DFT results

With r2SCAN+rVV10, we obtain for a sheet of IrO2 a density of electronic states g(E) within roughly 0.2 eV on either side of the Fermi level of 0.841 states/eV per atom.
Calculations on a two-dimensional crystal of TaS₂ with LDA (VWN) yield a density of electronic states g(E) within roughly 0.2 eV on either side of the Fermi level of 0.754 states/eV per atom.
Calculations on a two-dimensional crystal of FeBr₂ with rev-vdW-DF2 yield a density of electronic states g(E) within roughly 0.2 eV on either side of the Fermi level of 0.941 states/eV per atom, a spin polarization near the Fermi level of -100 % and a maximum site-projected spin moment of 3.452 μ_B.
With PBE, we obtain for a two-dimensional crystal of NbS₂ (two layers, turned 180°, S over Nb) a density of electronic states g(E) within roughly 0.2 eV on either side of the Fermi level of 0.845 states/eV per atom.
Calculations on a two-dimensional crystal of PbTl₂GeTe₂ with LDA (VWN) yield a density of electronic states g(E) within roughly 0.2 eV on either side of the Fermi level of 0.065 states/eV per atom.
With LDA, we obtain for a sheet of NbSSe (two layers, parallel, Se over a hollow) a density of electronic states g(E) within roughly 0.2 eV on either side of the Fermi level of 0.877 states/eV per atom and an interlayer binding energy Eb of the two sheets of 0.305 J m⁻².
Calculations on a two-dimensional crystal of TiS₂ (two layers, turned 180°, S over Ti) with PBE+D3(BJ) (remark: doubtful) yield a density of electronic states g(E) within roughly 0.2 eV on either side of the Fermi level of 0.141 states/eV per atom.
Calculations on a two-dimensional crystal of SnTe₂ (two layers, turned 180°, Te over Te) with RPBE+D3 (remark: doubtful) yield a density of electronic states g(E) within roughly 0.2 eV on either side of the Fermi level of 0.452 states/eV per atom.
With LDA, we obtain for a two-dimensional crystal of CoO₂ (two layers, parallel, O over a deeper O) a density of electronic states g(E) within roughly 0.2 eV on either side of the Fermi level of 0.860 states/eV per atom, a spin polarization near the Fermi level of -50.12 % and a maximum site-projected spin moment of 0.624 μ_B.
With PBE+D3(BJ), we obtain for a two-dimensional crystal of VS₂ (two layers, parallel, S over V) a density of electronic states g(E) within roughly 0.2 eV on either side of the Fermi level of 0.728 states/eV per atom and an interlayer binding energy Eb of the two sheets of 0.532 J m⁻².
Calculations on a sheet of GaCBr (two layers, parallel, Br over C) with PBE+D3(BJ)+SOC (remark: doubtful) yield a density of electronic states g(E) within roughly 0.2 eV on either side of the Fermi level of 0.135 states/eV per atom.
With LDA, we obtain for a sheet of PtTe2 (two layers, parallel, Te over a deeper Te) a density of electronic states g(E) within roughly 0.2 eV on either side of the Fermi level of 0.296 states/eV per atom.
With rev-vdW-DF2, we obtain for a two-dimensional crystal of GeSb₂S₄ (two layers, parallel, S over Sb) a density of electronic states g(E) within roughly 0.2 eV on either side of the Fermi level of 0.112 states/eV per atom and an interlayer binding energy Eb of the two sheets of 0.298 J m⁻².
With MS2, we obtain for a two-dimensional crystal of HfSTe (two layers, parallel, Te over Hf) a density of electronic states g(E) within roughly 0.2 eV on either side of the Fermi level of 0.198 states/eV per atom.
Calculations on a two-dimensional crystal of CdSiSeTe₂ (two layers, turned 180°, Te over Te) with PBE (remark: doubtful) yield a density of electronic states g(E) within roughly 0.2 eV on either side of the Fermi level of 0.374 states/eV per atom.
With r2SCAN+D3(BJ), we obtain for a two-dimensional crystal of InBiPBr (two layers, parallel, Bi over Br) (remark: doubtful) a density of electronic states g(E) within roughly 0.2 eV on either side of the Fermi level of 0.200 states/eV per atom.
With PBE, we obtain for a two-dimensional crystal of VTe₂ (two layers, parallel, Te over a hollow) (remark: doubtful) a density of electronic states g(E) within roughly 0.2 eV on either side of the Fermi level of 0.227 states/eV per atom and a spin polarization near the Fermi level of -29.61 %.
With LDA, we obtain for a two-dimensional crystal of HfTe₂ (two layers, turned 180°, Te over Hf) a density of electronic states g(E) within roughly 0.2 eV on either side of the Fermi level of 0.290 states/eV per atom.
Calculations on a sheet of HfSeTe (two layers, turned 180°, Te over Hf) with LDA yield a density of electronic states g(E) within roughly 0.2 eV on either side of the Fermi level of 0.219 states/eV per atom.
With LDA (VWN), we obtain for a two-dimensional crystal of TaSe₂ (two layers, turned 180°, Se over a hollow) a density of electronic states g(E) within roughly 0.2 eV on either side of the Fermi level of 0.793 states/eV per atom.
With PBE+D3(BJ), we obtain for a two-dimensional crystal of In₂GaSe₄ (two layers, turned 180°, Se over In) a density of electronic states g(E) within roughly 0.2 eV on either side of the Fermi level of 0.443 states/eV per atom and an interlayer binding energy Eb of the two sheets of 0.304 J m⁻².
With PBEsol, we obtain for a two-dimensional crystal of CoTe₂ (two layers, parallel, Te over Co) a density of electronic states g(E) within roughly 0.2 eV on either side of the Fermi level of 0.665 states/eV per atom.
Calculations on a two-dimensional crystal of Cr₂S₂Se with PBE+D3(BJ) (remark: doubtful: the cells may be in different spin or electronic states, so their differences needn't come from the stated change) yield a density of electronic states g(E) within roughly 0.2 eV on either side of the Fermi level of 0.733 states/eV per atom, a spin polarization near the Fermi level of 53.71 % and a maximum site-projected spin moment of 2.925 μ_B.
Calculations on a two-dimensional crystal of TiSe₂ (two layers, turned 180°, Se over Ti) with PBE yield a density of electronic states g(E) within roughly 0.2 eV on either side of the Fermi level of 0.302 states/eV per atom.